[transition-state theory on ωB97M-V//r²SCAN+rVV10 with a CCSD(T) cluster correction] α-cristobalite SiO2(101) with 4.9 Cl per nm², etch step (*O)3SiCl + H2O(g) → (*O)3Si(OH) + HCl(g) (H2O replacing Cl), 1.63 nm² cell (remark: r2SCAN+rVV10 missed its lab check on barriers; a higher saddle may lie on the way): log10 of the rate of crossing the barrier in s⁻¹ (from the gas at 1 Torr, per free site, 25 °C) = -11.0, log10 of the rate of crossing the barrier in s⁻¹ (from the gas at 1 Torr, per free site, 250 °C) = -5.4, log10 of the rate of crossing the barrier in s⁻¹ (from the gas at 1 Torr, per free site, 600 °C) = -2.3, log10 of the rate constant of crossing the barrier in s⁻¹ (from the adsorbed state, 25 °C) = -5.1, log10 of the rate constant of crossing the barrier in s⁻¹ (from the adsorbed state, 250 °C) = 1.9
[transition-state theory on rev-vdW-DF2//r²SCAN+rVV10] Si(111) with one H bonded to every outermost Si atom, etch step (*Si)3SiH + HCl(g) → (*Si)2SiHCl + *SiH (HCl breaking the Si-Si back bond), 1.15 nm² supercell (remark: r2SCAN+rVV10 missed its lab check on barriers): log10 of the rate of crossing the barrier in s⁻¹ (from the gas at 1 Torr, per free site, 25 °C) = -21.9, log10 of the rate of crossing the barrier in s⁻¹ (from the gas at 1 Torr, per free site, 250 °C) = -11.1, log10 of the rate of crossing the barrier in s⁻¹ (from the gas at 1 Torr, per free site, 600 °C) = -5.3, log10 of the rate constant of crossing the barrier in s⁻¹ (from the adsorbed state, 25 °C) = -15.0
[transition-state theory on r²SCAN+rVV10] otherwise hydrogen-terminated Si(110) surface, reaction Si2H6(g) → SiH3* + SiH3* (dissociative adsorption) at two bonded surface atoms (bare Ge and bare Ge), 1.25 nm² supercell (remark: this method missed its lab check on barriers): log10 of the rate of crossing the barrier in s⁻¹ (from the gas at 1 Torr, per free site, 400 °C) = -1.4, log10 of the rate of crossing the barrier in s⁻¹ (from the gas at 1 Torr, per free site, 600 °C) = -0.7, log10 of the rate of crossing the barrier in s⁻¹ (from the gas at 1 Torr, per free site, 800 °C) = -0.2, log10 of the rate of crossing the barrier in s⁻¹ (from the gas at 1 Torr, per free site, 1000 °C) = 0.1, log10 of the rate constant of crossing the barrier in s⁻¹ (from the adsorbed state, 400 °C) = 6.3, log10 of the rate constant of crossing the barrier in s⁻¹ (from the adsorbed state, 600 °C) = 7.5